Computed values

compound; space group; system; method; remark; result
the reaction Cu(P(CH3)3)* → Cu* + P(CH3)3* on Cu(111); -; -; RPBE//rev-vdW-DF2; this method puts whole depositions too far uphill; ΔE of reaction with adsorbates at infinite separation 0.54 eV
La-substituted wurtzite Al0.75Sc0.25N (16.7% cation-site substitution); -; single-domain (0001) epitaxial film, -2% biaxial strain, alloy modeled by one Al28Sc12La8N48 SQS; PBEsol; the same calculation in r2SCAN+rVV10 missed its lab check; effective piezoelectric coefficient d33,f of a clamped film along the film normal 6.73 pm/V
gas-phase reaction Zr(NMe2)3(hmds) → Zr(NMe2)3 + hmds; -; hmds: bis(trimethylsilyl)amido; ωB97M-V//PBE0-D3(BJ); not checked against measurements; "bond strength as the dissociation enthalpy at T = 298 K 467.5 kJ mol⁻¹; Gibbs free energy of reaction at 298 K and 1 bar 401 kJ mol⁻¹; Gibbs free energy of reaction at 500 K and 1 bar 354 kJ mol⁻¹; Gibbs free energy of reaction at 700 K and 1 bar 308 kJ mol⁻¹"
SiFI2 adsorbed on Si-terminated IrSi(011) (axes b < a < c); -; -; rev-vdW-DF2; some starts fell apart, so it may be short-lived; "net QTAIM charge on the adsorbate 0.27 e; work function change upon adsorption at one adsorbate per 1.57 nm² -0.17 eV; highest harmonic vibrational frequency of the adsorbate 834 cm^-1"
gas-phase dissociative electron attachment e⁻ + c-C4F7 → C4F6⁻ (SMILES FC1(F)[C]C(F)(F)C1(F)F) + F; -; parent molecule: heptafluorocyclobutyl radical; PBE0-D3(BJ)//ωB97X-D3(BJ); not checked against measurements; reaction threshold energy from thermochemistry at 0 K 2.32 eV
2H-WS2; P63/mmc; Pb on W's site; DD-RSH-CAM; "spin-orbit coupling matters here, and is left out; a lower state may be missing"; "(-1/0) level relative to the valence band maximum 0.36 eV; (-1/0) level's depth below the conduction band minimum 1.26 eV"
cleavage of the Si–O bond in Si(OSiH3)2(CH3)-OSiH3, a molecular model of low-k organosilicate glass, by aqueous HF + H3O⁺; -; 1 M pre-complexed etchant, +3 explicit H2O, associative route, alternative to the lowest route found; r2SCAN-D4/SMD//B3LYP-D4; this method missed its lab check; Gibbs free energy of activation ΔG‡ at 25 °C for the greatest climb from the reactants or any previously reached minimum 83.5 kJ mol⁻¹
Hf(OiPr)4 adsorbed on amorphous Si3N4 with 4.3 NH2 and 4.3 NH per nm²; -; undissociated, 0.43 molecules/nm²; ωB97M-V//r2SCAN+rVV10; "not checked against measurements; partly dissociated, with a bond stretched by over 18%; one small patch, and a learned potential made the glass; counts from the monomer, though the vapour can be largely dimers; the surface is metastable, as it has a lower form; a bond of the surface opens"; electronic adsorption energy ΔE_ads, exothermic negative -2.14 eV
Au adatom on a freestanding h-BN monolayer; -; -; HSE06; such sites, shapes and spins missed their lab check; "total spin moment, charge state -1 0.0 Bohr magnetons; nearest-neighbor distance of the Au atom (to B) in the -1 charge state 2.30 Å; Bader charge on Au (q = -1) -0.68 e"
low-density a-InGaZnO4 (5.24 g/cm³) with interstitial H; -; -; DD-PBE0 + transition-state theory with r2SCAN prefactors; "a learned potential made the glass; the activation energy is too high, to judge by measurements"; σEa of the defect diffusion coefficient over samples, charge +1, 100 to 400 °C 0.17 eV
gas-phase reaction CoBr2 + SiH4 → CoHBr + SiH3Br; -; -; transition-state theory on r2SCAN-D4//PBE0-D3(BJ); "not checked against measurements; the saddle lies below the separated products; oxidative addition wasn't searched"; "log10 of the reaction frequency per molecule (s⁻¹) in 100 Pa of co-reactant at 200 °C -3.5; log10 of the reaction frequency per molecule (s⁻¹) in 100 Pa of co-reactant at 300 °C -2.2; log10 of the reaction frequency per molecule (s⁻¹) in 100 Pa of co-reactant at 400 °C -1.2"
amorphous In-Ga-O with In:Ga = 1:2; -; "Ga atom (neighbours O at 1.77, 1.78 and 1.82 Å; nearest metal Ga at 3.20 Å; 2.11 Å from the defect) at an O vacancy (charge +2; the missing O was bonded to 2 In and 1 Ga; nearest metals Ga at 2.1 Å, In at 2.4 Å, In at 2.7 Å, Ga at 3.0 Å and Ga at 3.4 Å)"; HSE06 on r2SCAN geometries; "such values missed their lab check; a learned potential made the glass"; "NQCC C_Q for Ga-71 63.6 MHz; quadrupolar asymmetry parameter ηQ 0.10"
the aqueous equilibrium [Zr(OH)4(H2O)2] + C5H8O2 ⇌ [Zr(C5H7O2)(OH)3(H2O)] + 2 H2O; -; ligand, in any protonation state: acetylacetonate; ωB97M-V/C-PCM//B3LYP-D4 with no outer waters; not checked against measurements, and ωB97M-V/SMD's mean absolute error on binding constants is 8.1 log units; decimal logarithm of the equilibrium constant K at 25 °C 8.2
the gas-phase ion-pair formation e⁻ + Li(dmae) → Li⁺ + dmae⁻ + e⁻; -; dmae: 2-dimethylaminoethoxo; ωB97M-V//ωB97X-D3(BJ); not checked against measurements; reaction threshold energy from thermochemistry at 0 K 7.88 eV
amorphous In-Ga-O with In:Ga = 1:1; -; "In atom (bonded to 5 O; 3.83 Å from the defect) at interstitial H (charge -1; as a hydroxyl; nearest metals Ga at 2.4 Å, In at 2.6 Å, Ga at 2.9 Å, Ga at 3.0 Å and Ga at 3.1 Å)"; HSE06 on r2SCAN geometries; "such values missed their lab check, which had only other elements; a learned potential made the glass; metals trap two of the electrons, and in HSE06 such forms are almost never as stable as charge +1; includes a lasting rearrangement of the glass"; ¹¹⁵In NQCC (C_Q) -164 MHz
amorphous In-Ga-O with In:Ga = 3:1; -; "O atom (bonded to 2 In and 1 Ga; 3.70 Å from the defect) at interstitial H (charge +1; as a hydroxyl; nearest metals Ga at 2.3 Å, In at 2.6 Å, In at 2.8 Å, In at 3.0 Å and In at 3.0 Å)"; LAK on r2SCAN geometries; "such values missed their lab check; a learned potential made the glass"; C_Q(¹⁷O) 4.13 MHz
CaIrSn2; Cmcm, No. 63; r2SCAN-relaxed structure, a < c < b; HSE06 + Boltzmann transport with a constant mean free path; not checked against measurements; "three-axis average of the transverse orbital MR at a field-mean free path product of 100 T nm 1.5 %; three-axis average of the transverse orbital MR at a field-mean free path product of 1000 T nm 37 %; orbital contribution to the longitudinal magnetoresistance at Bλ = 100 T nm, averaged over x, y and z 0.47 %; orbital contribution to the longitudinal magnetoresistance at Bλ = 1000 T nm, averaged over x, y and z 9.9 %"
Σ3 (111)[1-10] symmetric tilt CSL boundary in CsCl-type RuAl with Ru substituted by Mn; -; 0.62 nm² per solute atom; PBEsol; not checked against measurements; minimum segregation energy over all sites, relative to a substitutional site in bulk RuAl (negative if bound) -0.32 eV
antipolar orthorhombic (Pbca) ZrO2 with Ce on 12.5% of the cation sites, with the dopants clustered on neighbouring sites; -; fully relaxed Zr28Ce4O64 supercell; r2SCAN+rVV10; -; "average QTAIM atomic charge of Ce 2.41 e; average QTAIM atomic charge of Zr 2.69 e; average QTAIM atomic charge of O -1.33 e"
nitrided SiO2 on the polar faces of 4H-SiC; -; "O atom (bonded to 2 Si at 1.63 to 1.64 Å with an angle of 155°; 2.6 Å from the defect's centre; 5.4 Å into the amorphous SiO2 from the interface at the Si face (0001) of 4H-SiC) at an O vacancy (charge 0; 4.6 Å into the amorphous SiO2 from the interface at the Si face (0001) of 4H-SiC) in a stack"; HSE06 ΔSCF; "atoms' shifts narrowly missed their lab check; one small model of the interface"; oxygen 1s binding energy minus its average over the interior of the amorphous SiO2 lacking the defect -0.29 eV
gas-phase dissociative ionization e⁻ + SiCl3(NEtMe) → SiCl3⁺ + NEtMe + 2 e⁻; -; -; ωB97M-V//ωB97X-D3(BJ); not checked against measurements; reaction threshold energy from thermochemistry at 0 K 11.95 eV
alpha-alumina; -; complex of a F atom occupying an O lattice site and a missing Al atom, charge 0, spin 1, about C1 symmetry, nucleus: F with 3 Al at 1.85 to 2.06 Å, part of the defect, 3.1 Å from the atom with the most spin; HSE06; in a test radical the isotropic part was over 25% off the all-electron value; "¹⁹F hyperfine A-tensor eigenvalue with the smallest absolute value -2.28 MHz; principal fluorine-19 hyperfine coupling of intermediate magnitude -4.21 MHz; principal value of A(¹⁹F) with the largest magnitude 5.99 MHz; core-electron contribution A1c to the ¹⁹F Fermi contact term -1.33 MHz"
Al(CH3CH(CH2)CH3)(dmap) adsorbed on Al-terminated θ-CuAl2(001); -; dmap: 1-dimethylamino-2-propoxide; RPBE//rev-vdW-DF2; the same calculation in rev-vdW-DF2 missed its lab check; ΔE_form, energy zero set by solid Al and CH4, H2O, NH3 and H2 gases 7.45 eV
Si(100)-(2×1), with one H on each dimer atom; -; band of the symmetric C-H stretch of CH3 bonded to N (4 modes per cell) at the reacting site after the step Si-H* + HfCp(NMe2)3 → Si-Hf(C5H5)(NMe2)2* + HNMe2, 1.2 nm² cell; rev-vdW-DF2; the product may have lower forms; intensity-weighted band centre (harmonic) 2857 cm^-1